Simulation summary

r²SCAN run on α-Si3N4 (space group P31c), interstitial Ar finished: distance from the Ar atom to its nearest neighbour, N (charge -2) = 2.55 Å